- gas-phase ion-pair formation e⁻ + ZrCl(NMe2) → ZrCl⁺ + NMe2⁻ + e⁻: PBE0-D3(BJ)//ωB97X-D3(BJ) (remark: not checked against measurements; a ground state's spin is unsure) thermochemical threshold E_th(0 K) 10.13 eV
- gas-phase dissociative electron attachment e⁻ + AsH2Me → AsHMe + H⁻: r2SCAN-D4//ωB97X-D3(BJ) (remark: not checked against measurements) thermochemical threshold E_th(0 K) 2.33 eV
- ionizing electron–molecule collision e + Al(AsH₃) → AsH₃ + Al⁺ + 2e in the gas phase: B2GP-PLYP-D3(BJ)//ωB97X-D3(BJ) (remark: not checked against measurements) thermochemical threshold E_th(0 K) 6.12 eV
- gas-phase dissociative electron attachment e⁻ + CoCp(CNMe) → CoCp + CNMe⁻ (as loosely held pieces), CNMe: methyl isocyanide: r2SCAN-D4//ωB97X-D3(BJ) (remark: not checked against measurements) thermochemical threshold E_th(0 K) 2.63 eV